Computed values

Within GGA-PBEsol, monoclinic ordered Ta0.25Nb0.75NO in Cm is found to have an energy of mixing from TaNO and NbNO in the C2/m structure of 4.037 meV/atom.